Simulation summary

Compound, Symmetry, System, observed, Method, Remark, Surface energy [J m⁻²]
TiGeSi, Fdd2, "(010) surface, 8.5 Å film", -, DFT (PBE), doubtful: it includes the strain energy of another functional's geometry, 1.69
yttrium niobium oxide YNbO4, P21, "(100) slab, 5.2 Å thin film", -, DFT (PBE), -, 0.79
(110)-oriented C1 Hf2 N1 surface, P4/mmm, 4.6 Å thin film, -, DFT (PBEsol), -, 1.97
(001)-oriented Cs1 O4 Se1 surface, I41/amd, 7.3 Å thin film, -, DFT (PBEsol), -, 0.10
(11-20)-oriented Be2 Cd2 S3 Te1 surface, P3m1, 3.9 Å thin film, -, DFT (PBEsol), doubtful: it includes the strain energy of another functional's geometry, 0.19
KNaI2, R-3m, "(11-20) surface, 4.7 Å film", -, PET-MAD-S 1.6 (machine-learned potential), -, 0.18
(11-20)-oriented Hg5 Se2 Te3 surface, R3m, 6.9 Å thin film, -, PET-MAD-S 1.6 (machine-learned potential), -, 0.20
(110)-oriented fluorite-type TiH2 surface, -, 7.7 Å thin film, -, DFT (PBEsol), -, 1.89
(010)-oriented La1 O4 Sb1 surface, Pbcn, 19.4 Å thin film, -, MACE-MPA-0+D3(BJ) (machine-learned potential), -, 1.33
(010)-oriented orthorhombic PtSi surface, -, 5.5 Å thin film, -, MACE-MPA-0 (machine-learned potential), -, 1.41
Au9HgSn2, C2, "(100) surface, 4.4 Å film", -, PBE+D3(BJ), doubtful: it includes the strain energy of another functional's geometry, 1.17
Rb-Hg compound RbHg2, Imma, "(100) slab, 5.3 Å thin film", -, MACE-MPA-0 (machine-learned potential), -, 0.18
zinc chloride ZnCl2, Pna21, "(100) slab, 6.4 Å thin film", -, PET-MAD-S 1.6 (machine-learned potential), -, 0.16
titanium arsenide TiAs, P63/mmc, "(11-20) slab, 9.1 Å thin film", -, DFT (PBE), -, 1.37
(11-20)-oriented anti-NiAs-type NbN surface, -, 9.0 Å thin film, -, r²SCAN+D3(BJ), -, 3.35
(11-20)-oriented Al2 As4 Ga3 P1 surface, R3m, 6.0 Å thin film, -, PBE+D3(BJ), doubtful: it includes the strain energy of another functional's geometry, 0.95
(0001)-oriented hcp Fe surface, -, 21.1 Å thin film, Fe (phase not stated): mean surface energy = 2.1 J/m² (generally measured just below melting point), DFT (PBEsol), doubtful, 3.31
titanium tantalum germanide TiTaGe2, Amm2, "(010) slab, 4.5 Å thin film", -, DFT (PBE), doubtful: it includes the strain energy of another functional's geometry, 1.65
Ti-Mo-Al compound TiMoAl6, C2/m, "(010) slab, 9.5 Å thin film", -, EAM (force field), -, 1.08
(11-20)-oriented Ge2 Pb1 Si1 surface, R3m, 4.2 Å thin film, -, DFT (PBE), -, 0.53
(100)-oriented C1 Ge2 Si2 Sn1 surface, Imm2, 3.6 Å thin film, -, DFT (PBEsol), -, 0.73
(100)-oriented orthorhombic WP surface, -, 14.2 Å thin film, -, DFT (PBEsol), doubtful: it includes the strain energy of another functional's geometry, 2.52
MgCdSe2, P3m1, "(11-20) surface, 6.5 Å film", -, PBE+D3, doubtful: it includes the strain energy of another functional's geometry, 0.51
FeB4, Pnnm, "(010) surface, 7.9 Å film", -, r²SCAN+rVV10, doubtful: it includes the strain energy of another functional's geometry, 4.11